Calculated properties

According to PBEsol, the (101) surface of CsCuF3 (P4/mbm) (11.7 Å film) has a density of states N(E) averaged over approximately E_F ± 0.2 eV of 0.157 states/eV per atom, a spin polarisation near the Fermi level of -43.89 % and a maximum site-projected spin moment of 0.527 μB.

According to HSE12, NbW₈ (100) (I4/mmm) (thickness t = 14.3 Å) has a density of states N(E) averaged over approximately E_F ± 0.2 eV of 0.450 states/eV per atom.

According to HISS, MoPt₄ (I4/m) has a density of states N(E) averaged over approximately E_F ± 0.2 eV of 0.628 states/eV per atom.

At the PBEsol level, the (10-10) surface of Y3PBi2 (P-3m1) (3.6 Å film) shows a density of states N(E) averaged over approximately E_F ± 0.2 eV of 0.218 states/eV per atom.

According to OFR2, the (001) surface of Ti5In6 (Immm) (13.2 Å film) has a density of states N(E) averaged over approximately E_F ± 0.2 eV of 1.094 states/eV per atom.

According to vdW-DF2, the (100) surface of BaCuBiAs (P4/nmm) (4.4 Å film) (remark: doubtful) has a density of states N(E) averaged over approximately E_F ± 0.2 eV of 0.399 states/eV per atom.

According to r²SCAN, a (100) film of CaIrSn (about 11 Å thick (on the ordered crystal's own axes), with Sr for the outermost Ca) has a density of states N(E) averaged over approximately E_F ± 0.2 eV of 0.483 states/eV per atom.

At the LDA level, a (110)-oriented slab of SrCa₄Mg (thickness ≈ 8 Å, indices referred to the ordered cell, La substituted for the outermost Ca) shows a density of states N(E) averaged over approximately E_F ± 0.2 eV of 1.560 states/eV per atom.

According to r²SCAN+SOC, Au₈Ag₃ (100) (C2/m) (thickness t = 13.2 Å) has a density of states N(E) averaged over approximately E_F ± 0.2 eV of 0.262 states/eV per atom.

According to r²SCAN, the (100) surface of Pd7SnGe2 (I4/mmm) (6.0 Å film) has a density of states N(E) averaged over approximately E_F ± 0.2 eV of 0.342 states/eV per atom.

According to PBEsol, AuBi₂Te (11-20) (R-3m) (thickness t = 8.3 Å) has a density of states N(E) averaged over approximately E_F ± 0.2 eV of 0.684 states/eV per atom.

According to r²SCAN+SOC, the (10-10) surface of TaAu5 (P-62m) (17.1 Å film) has a density of states N(E) averaged over approximately E_F ± 0.2 eV of 0.490 states/eV per atom.

At the HSE06 level, Co₄PtNi (Pmm2) shows a density of states N(E) averaged over approximately E_F ± 0.2 eV of 0.314 states/eV per atom, a spin polarisation near the Fermi level of -38.26 % and a maximum site-projected spin moment of 2.209 μB.

At the r²SCAN+SOC level, Mo2C (R-3m) shows a density of states N(E) averaged over approximately E_F ± 0.2 eV of 0.518 states/eV per atom and a mean Fermi velocity ⟨v_F⟩ of 5.562 10⁵ m/s.

According to r²SCAN, Co₆BSn₂ (111) (Fm-3m) (thickness t = 8.6 Å) (remark: doubtful) has a density of states N(E) averaged over approximately E_F ± 0.2 eV of 0.641 states/eV per atom, a spin polarisation near the Fermi level of -24.33 % and a maximum site-projected spin moment of 1.622 μB.

At the vdW-DF-C09 level, CaPdCuZn (11-20) (R3m) (thickness t = 8.5 Å) shows a density of states N(E) averaged over approximately E_F ± 0.2 eV of 0.467 states/eV per atom.

At the r²SCAN+SOC level, PtIn₂ (Fm-3m) shows a density of states N(E) averaged over approximately E_F ± 0.2 eV of 0.370 states/eV per atom and a mean Fermi velocity ⟨v_F⟩ of 11.33 10⁵ m/s.

According to MS0, Ir₅RhAl₆ (010) (Cmmm) (thickness t = 6.3 Å) (remark: doubtful) has a density of states N(E) averaged over approximately E_F ± 0.2 eV of 0.450 states/eV per atom.

At the LDA level, La₃PAs₂ (Immm) shows a density of states N(E) averaged over approximately E_F ± 0.2 eV of 0.105 states/eV per atom.

At the r²SCAN+D3(BJ) level, an atomically thin sheet of ZrVS₂Se₂ (P2/m) (1-layer slab) shows a density of states N(E) averaged over approximately E_F ± 0.2 eV of 0.292 states/eV per atom, a spin polarisation near the Fermi level of 75.59 % and a maximum site-projected spin moment of 1.330 μB.

According to r²SCAN, LiCe₂O₃H (Immm) has a density of states N(E) averaged over approximately E_F ± 0.2 eV of 0.637 states/eV per atom, a spin polarisation near the Fermi level of 89.37 % and a maximum site-projected spin moment of 0.886 μB.

According to LDA, Mg₄AuZn₃ (10-10) (R-3m) (thickness t = 6.6 Å) has a density of states N(E) averaged over approximately E_F ± 0.2 eV of 0.396 states/eV per atom.

According to r²SCAN, the (100) surface of FePd2Ni5 (I4/mmm) (9.1 Å film) has a density of states N(E) averaged over approximately E_F ± 0.2 eV of 0.836 states/eV per atom, a spin polarisation near the Fermi level of -62.19 % and a maximum site-projected spin moment of 3.286 μB.

According to LDA, Y2ZnSn (P21/m) has a density of states N(E) averaged over approximately E_F ± 0.2 eV of 1.052 states/eV per atom.

According to TASK, Sr₈Ca (I4/mmm) has a density of states N(E) averaged over approximately E_F ± 0.2 eV of 0.994 states/eV per atom.

According to WC, LiPdH (P4/mmm) has a density of states N(E) averaged over approximately E_F ± 0.2 eV of 0.144 states/eV per atom.

According to PBEsol, Y₄Rh₂Au (10-11) (R-3m) (thickness t = 12.4 Å) has a density of states N(E) averaged over approximately E_F ± 0.2 eV of 0.776 states/eV per atom.

At the PBEsol level, TaMo₃ (101) (P4/nmm) (thickness t = 9.2 Å) shows a density of states N(E) averaged over approximately E_F ± 0.2 eV of 0.828 states/eV per atom.

According to LDA, the (110) surface of half-Heusler MgPdSb (F-43m) (11.1 Å film) has a density of states N(E) averaged over approximately E_F ± 0.2 eV of 0.394 states/eV per atom.

At the AM05 level, TiCoNiGa (110) (F-43m) (thickness t = 8.2 Å) shows a density of states N(E) averaged over approximately E_F ± 0.2 eV of 0.801 states/eV per atom and a maximum site-projected spin moment of 0.002 μB.

At the LDA level, NiCo₂Se₄ (010) (C2/m) (thickness t = 5.3 Å) shows a density of states N(E) averaged over approximately E_F ± 0.2 eV of 0.771 states/eV per atom, a spin polarisation near the Fermi level of -22.74 % and a maximum site-projected spin moment of 0.557 μB.

At the PBEsol level, Nb₂W₂Mo (Fmm2) shows a density of states N(E) averaged over approximately E_F ± 0.2 eV of 0.534 states/eV per atom, a polycrystalline shear modulus in the Voigt-Reuss-Hill approximation of 104.0 GPa, an E_VRH of 274.0 GPa, a Hill-averaged Poisson ratio of 0.318, a polycrystalline longitudinal elastic wave velocity v_l of 5.419 km s⁻¹ and a polycrystalline shear wave velocity of 2.800 km s⁻¹.